First-principles data

Substitutional Al on the Ge site neighboring H at an interstitial site in α-quartz germanium dioxide (space group P3121) (charge 0) was studied in r²SCAN (remark: such values missed their lab check), where its Ge 2p binding energy shift relative to defect-free bulk in the initial-state approximation (single atom 3.1 Å from the defect centre) equals -0.37 eV, its O 1s binding energy shift relative to defect-free bulk in the initial-state approximation (single atom 3.2 Å from the defect centre) equals -0.09 eV, its O 1s binding energy shift relative to defect-free bulk in the initial-state approximation (single atom 3.4 Å from the defect centre) equals 0.11 eV, its O 1s binding energy shift relative to defect-free bulk in the initial-state approximation (single atom 3.5 Å from the defect centre) equals 0.28 eV, its Ge 2p binding energy shift relative to defect-free bulk in the initial-state approximation (single atom 3.9 Å from the defect centre) equals -0.37 eV and its Ge 2p binding energy shift relative to defect-free bulk in the initial-state approximation (single atom 4.0 Å from the defect centre) equals 0.18 eV.